Simulation summary

AlCu₃ (Pmmn)
functional: r²SCAN
unit-cell edge length a: 4.193 Å
unit-cell edge length b: 5.125 Å
lattice parameter c: 4.488 Å
mass per unit volume: 7.493 g/cm3
mean NN distance: 2.558 Å
mean bond length at the Al site for 12-fold coordination: 2.575 Å

Sc6Co3As2P (C2)
functional: r²SCAN
incompressibility: 112 GPa